* HfIrGa5 [P4/mmm]: PET-MAD-S 1.6 (machine-learned potential) elastic constant C44 42.12 GPa, Poisson's ratio (Hill average) 0.306, longitudinal speed of sound in a polycrystal 3.939 km/s, transverse speed of sound in a polycrystal 2.081 km/s, elastic Debye temperature 269.8 K
* tetragonal Fe₂PdNi₉ [P4/mmm, #123]: EAM (force field) elastic constant C44 107.5 GPa, Poisson's ratio (Hill average) 0.316, longitudinal speed of sound in a polycrystal 5.232 km/s, transverse speed of sound in a polycrystal 2.716 km/s, elastic Debye temperature 402.2 K
* BiGaO2S [P4mm]: MACE-MPA-0 (machine-learned potential) elastic constant C44 25.16 GPa, Poisson's ratio (Hill average) 0.322, longitudinal speed of sound in a polycrystal 4.699 km/s, transverse speed of sound in a polycrystal 2.410 km/s, elastic Debye temperature 316.8 K
* trigonal PdAuSn₂ [P3̄m1, #164], at 2 GPa: SevenNet-l3i5 (machine-learned potential) elastic constant C44 23.54 GPa, Poisson's ratio (Hill average) 0.413, longitudinal speed of sound in a polycrystal 3.349 km/s, transverse speed of sound in a polycrystal 1.290 km/s, elastic Debye temperature 156.2 K